First-principles data

wurtzite InSb in P63mc, Ir substituting for In, 5.56% Ir
functional: r2SCAN+rVV10
computed occupied-unoccupied gap: 0.000 eV

rhombohedral AlIn₃As₂Sb₂ in R3m, Mg at the In position (Mg_In) (next to 4 Sb), 8.33% Mg
functional: SOGGA
computed occupied-unoccupied gap: 0.000 eV

monoclinic Hg₅SSeTe₃ in Cm, neutral Hg-site vacancy (V_Hg) (next to 4 Te), 30-atom cell
functional: hybrid DFT (HSE06)
remark: doubtful: the moment doesn't fit the electron count, so bands are partly filled on this k-mesh
computed occupied-unoccupied gap: 0.000 eV
total magnetic moment per cell: 0.998 Bohr magnetons
largest local spin magnetic moment μ_spin: 0.122 Bohr magnetons

RbAcIn2Br6 in R3, Zn substituting for In (site 1 of 2), 1 in 6
functional: B3PW91
computed occupied-unoccupied gap: 1.520 eV
total magnetic moment per cell: 1 Bohr magnetons
largest local spin magnetic moment μ_spin: 0.361 Bohr magnetons

tetragonal In₅NP₄ in I4̄, Ge at the P position (Ge_P), 1 in 16
functional: DFT-PBEsol
computed occupied-unoccupied gap: 0.000 eV

alpha-SnSe, Cl at the Se position (Cl_Se), 25% Cl
functional: rVV10
computed occupied-unoccupied gap: 0.000 eV

monoclinic AgNCO in P2₁/m, Be at the N position (Be_N), 1 in 12
functional: HSE06+D3(BJ)
computed occupied-unoccupied gap: 1.272 eV
total magnetic moment per cell: 1 Bohr magnetons
largest local spin magnetic moment μ_spin: 0.086 Bohr magnetons

PdFeCl4 in I-4, neutral Cl vacancy, 24-atom cell
functional: DFT (r2SCAN)
computed occupied-unoccupied gap: 0.042 eV

orthorhombic AlGaB₂As₄ in Amm2, Pb at the Ga position (Pb_Ga), 1 in 4
functional: SCAN
computed occupied-unoccupied gap: 0.000 eV

monoclinic Ta₂AlLaO₈ in Cm, neutral Al-site vacancy (V_Al), 48-atom cell
functional: hybrid DFT (HSE06)
computed occupied-unoccupied gap: 2.542 eV
total magnetic moment per cell: 1 Bohr magnetons
largest local spin magnetic moment μ_spin: 0.812 Bohr magnetons

orthorhombic SnBa₃O in Imma, neutral O-site vacancy (V_O), 30-atom cell
functional: hybrid DFT (HSE06)
remark: doubtful: the moment doesn't fit the electron count, so bands are partly filled on this k-mesh
computed occupied-unoccupied gap: 0.000 eV
total magnetic moment per cell: 1.25 Bohr magnetons
largest local spin magnetic moment μ_spin: 0.027 Bohr magnetons

SnGeSi in I-4m2, neutral Ge vacancy, 30-atom cell
functional: DFT-PBEsol
computed occupied-unoccupied gap: 0.000 eV

GeSb2Te4 in R3m, Ru substituting for Ge, 1 in 4
functional: r2SCAN+rVV10
computed occupied-unoccupied gap: 0.000 eV

InGa3PAs3 in R3m, neutral P-on-Ga antisite (site 2 of 3), 32-atom cell
functional: hybrid DFT (HSE06)
computed occupied-unoccupied gap: 0.000 eV

rhombohedral Zn₃Cd₅S₆Te₂ in R3m, Sb at the Cd position (Sb_Cd) (site 5 of 5), 1 in 15
functional: DFT-PBEsol
computed occupied-unoccupied gap: 0.000 eV

monoclinic SnAg₂Se₃ in Cm
functional: rMS-RPBEl
computed occupied-unoccupied gap: 0.069 eV

orthorhombic Al₄CO₄ in Cmc2₁, P at the O position (P_O) (site 2 of 3), 1 in 16
functional: r2SCAN+D3(BJ)-ATM
computed occupied-unoccupied gap: 0.000 eV

orthorhombic ordered PbSe₀.₇₅Te₀.₂₅ in Cmmm, neutral Pb interstitial (Pbᵢ), 32-atom cell
functional: DFT-PBEsol
computed occupied-unoccupied gap: 0.000 eV

rhombohedral Zn₄Cd₃Te₇ in R3m, neutral Cd-site vacancy (V_Cd) (site 3 of 3), 42-atom cell
functional: hybrid DFT (HSE06)
computed occupied-unoccupied gap: 0.000 eV

Ba2Ag2AsSb in P-6m2, Ge substituting for As, 1 in 4
functional: AM05
computed occupied-unoccupied gap: 0.000 eV

trigonal Mo₂W₂S₅Te₃ in P3m1, neutral O interstitial (Oᵢ), 48-atom cell
functional: MS1
remark: doubtful: the cells may differ in a second way, such as a distortion that only some of them made, so their differences needn't come from the stated change
computed occupied-unoccupied gap: 0.000 eV

Zn2SiF8 in C2/m, S substituting for F (2-fold site), 1 in 24
functional: hybrid DFT (HSE06)
computed occupied-unoccupied gap: 3.053 eV
total magnetic moment per cell: 1 Bohr magnetons
largest local spin magnetic moment μ_spin: 0.565 Bohr magnetons

trigonal CoCs₂S₂F in P3̄m1, Ba at the Cs position (Ba_Cs), 1 in 8
functional: hybrid DFT (HSE06)
computed occupied-unoccupied gap: 1.972 eV
total magnetic moment per cell: 3 Bohr magnetons
largest local spin magnetic moment μ_spin: 2.606 Bohr magnetons

hexagonal CuCaAs in P6₃/mmc
functional: DFT (r2SCAN)
computed occupied-unoccupied gap: 0.112 eV

LaBiAl2O6 in R3, Sn substituting for Bi, 1 in 4
functional: SOGGA11-X
computed occupied-unoccupied gap: 2.935 eV
total magnetic moment per cell: 1 Bohr magnetons
largest local spin magnetic moment μ_spin: 0.422 Bohr magnetons

triclinic K₂AsHF₆ in P1, neutral F-site vacancy (V_F) (site 4 of 6), 30-atom cell
functional: DSH
computed occupied-unoccupied gap: 5.607 eV
total magnetic moment per cell: 1 Bohr magnetons
largest local spin magnetic moment μ_spin: 0.173 Bohr magnetons

Cu2CdSiS4 in Pmn21, Ge substituting for S (site 3 of 3), 6.25% Ge
functional: DFT (r2SCAN)
computed occupied-unoccupied gap: 0.226 eV

monoclinic ordered In₀.₇₅Al₀.₂₅As in Pm, neutral As-site vacancy (V_As) (site 2 of 8), 32-atom cell
functional: WC
computed occupied-unoccupied gap: 0.000 eV

orthorhombic Ti₂HfSiO₈ in Cmm2, Bi at the Ti position (Bi_Ti) (site 2 of 2), 1 in 4
functional: DFT (r2SCAN)
computed occupied-unoccupied gap: 0.000 eV

barite (BaSO₄), neutral S-site vacancy (V_S), 48-atom cell
functional: hybrid DFT (HSE06)
computed occupied-unoccupied gap: 3.257 eV
total magnetic moment per cell: 6 Bohr magnetons
largest local spin magnetic moment μ_spin: 1.560 Bohr magnetons

rhombohedral Rb₂O in R3̄m, neutral H interstitial (Hᵢ), 24-atom cell
functional: DFT (LDA)
computed occupied-unoccupied gap: 0.000 eV

wolframite-type TaGaO₄, Rh at the Ta position (Rh_Ta), 1 in 4
functional: HISS
computed occupied-unoccupied gap: 2.204 eV
total magnetic moment per cell: 2 Bohr magnetons
largest local spin magnetic moment μ_spin: 0.744 Bohr magnetons